First-principles data

We ran HSE on a Mo_In-F_i pair in bixbyite In2O3 (ground-state configuration in each charge state) (remark: the supercell may bias an open shell's anisotropy; a charge isn't stable at this strain; not checked against measurements) and found that its change in defect formation energy at +1.5% volumetric strain under hydrostatic deformation, charge state 0 is -22 meV and its strain-induced change in formation energy of the defect in charge state 0, most favourable orientation, (001) biaxial strain of +2% is -21 meV. We ran B3LYP-D4/C-PCM on the first transition state in the aqueous cleavage of the Si-O bond of Si(OH)F2-OH by HF with H3PO4 (3 further explicit waters, etchant at 1 mol/L, its parts already together, associative path; at this point: Si-F forms) and found that its distance between the central Si and the leaving O is 1.634 Å, its imaginary frequency magnitude is 170 cm-1, its interatomic distance r(Si-F) for the developing bond is 2.225 Å and its angle between the forming bond and the leaving-group bond is 81 °. When the reaction Co(iPr-amd)2(g) + 2 BH3(g) → Co(s) + 2 BH2N(C(CH3)(NCH(CH3)2))(CH(CH3)2)(g) + H2(g) (iPr-amd: N,N'-diisopropylacetamidinate) is calculated with ωB97M(2) with measured sublimation enthalpies (remark: the same calculation in ωB97M-V missed its lab check), the reaction enthalpy ΔH at T = 298 K is -3.68 eV. When an O atom (bonded to 3 In and 1 Zn; 3.25 Å from the defect) at an O vacancy holding one H (charge +1; as H on metal; the missing O was bonded to 3 In and 1 Zn; nearest metals In at 2.2 Å, In at 2.3 Å, Zn at 2.7 Å, In at 2.7 Å and Zn at 3.6 Å) in amorphous In-Ga-Zn-O (In:Ga:Zn = 10:1:1) is calculated with r²SCAN (remark: such values missed their lab check; a learned potential made the glass), the ¹⁷O quadrupolar coupling constant C_Q is 3.19 MHz and the quadrupolar asymmetry parameter ηQ is 0.19. We ran rev-vdW-DF2 on ScCp2Cl adsorbed on Al/Sc-terminated Al3Sc(111) precovered with 2.5 (Cp) per nm² (simulation cell of 2.03 nm² in the surface plane) (remark: an adsorbed state may be short-lived) and found that its d(Cl_ads–Sc_surf), shortest is 2.72 Å, its r_max(Sc–C), adsorbate-internal bonds is 2.48 Å, its d(C–C) in the adsorbate is 1.42 Å and its Sc–Cl bond length in the adsorbate is 2.44 Å. We ran r2SCAN+rVV10 on a freestanding HfO2 membrane with (111) faces and 5 cation layers, derived from the monoclinic P21/c polymorph (3 HCl(ads) per side per cell, cell area 49 Å²) (remark: not checked against measurements) and found that its average nearest-neighbour bond length in cation plane 1 counted inwards from the surface (mean of upper and lower faces) is 2.163 Å, its average nearest-neighbour bond length in cation plane 2 counted inwards from the surface (mean of upper and lower faces) is 2.122 Å and its average nearest-neighbour bond length in cation plane 3 counted inwards from the surface (mean of upper and lower faces) is 2.124 Å. When Y,Si-codoped polar orthorhombic (Pca2_1) ZrO2 with Y on 12.5% and Si on 6.25% of the cation sites and compensating vacancies on 3.12% of the O sites (stress-free, one Zr26Y4Si2O62 SQS, monodomain, 1 = long axis, 3 = polarization direction with fluorite as the nonpolar reference) is calculated with LDA (remark: not checked against measurements; the polar phase is strongly distorted), the piezoelectric stress constant e33 is -0.55 C/m2, the piezoelectric stress constant e31 is 1.76 C/m2, the piezoelectric stress constant e32 is -0.41 C/m2, the piezoelectric stress constant e15 is 0.23 C/m2 and the piezoelectric stress constant e24 is 0.80 C/m2. When the homogeneous gas reaction SiH(CH3)3 + CH3 → SiH(CH2)(CH3)2 + CH4 (abstraction route) is calculated with r2SCAN-D4//ωB97X-D3(BJ), the heat of reaction ΔH at 298 K is -14.9 kJ mol⁻¹. We ran rev-vdW-DF2 on an ordered monolayer of the alcohol C18H38O (R-OH → RO* + ½ H2, R = octadecyl) on bare Al(111) surface (4.15 molecules/nm², 2 per cell) (remark: not checked against measurements; a thicker slab binds a little more weakly) and found that its SAM formation energy per molecule vs the unfunctionalized surface and gas-phase precursor (negative if exothermic) is -2.63 eV and its SAM formation energy per area vs the unfunctionalized surface and gas-phase precursor (favorable when negative) is -10.9 eV/nm². We ran r2SCAN+rVV10//rev-vdW-DF2 on H2(ads) → 2 H(ads) on Mo(110) covered with 12.5 CO nm⁻² (simulation cell of 1.12 nm² in the surface plane) (remark: not checked against measurements) and found that its ΔE of reaction with adsorbates at infinite separation is -1.59 eV. We ran HSE on Mn interstitial migration in Mg1 O1 (space group #225) (path: the lowest for long-range travel, charge +2) (remark: a rival form or path lies close; the supercell may bias an open shell's anisotropy; not checked against measurements) and found that its minimum ∂Em/∂ε_biax over orientations, (001) plane, tensile strain positive is -307 meV/%, its dE_m/dε for in-plane biaxial strain, (001) plane (ε > 0 in tension, max. over orientations) is 148 meV/%, its (∂Em/∂ε)_min over orientations, uniaxial stress along [110], tension positive is -156 meV/% and its max. dE_m/dε over orientations (uniaxial stress ∥ [110], tensile ε > 0) is 71 meV/%. When the N_O substitutional defect near the SiO2/GaN interface, polar-face model (5.8 Å into the amorphous SiO2 from interface 1, the Ga face, (0001), of GaN against SiO2, at a site bonded to 2 Si, Fermi level at the VBM of GaN, against N2 molecules and O2 molecules) is calculated with r²SCAN (remark: one site in one model; not checked against measurements), the formation energy, charge state +1 is 5.23 eV, the formation energy, charge state 0 is 5.14 eV and the formation energy, charge state -1 is 7.24 eV.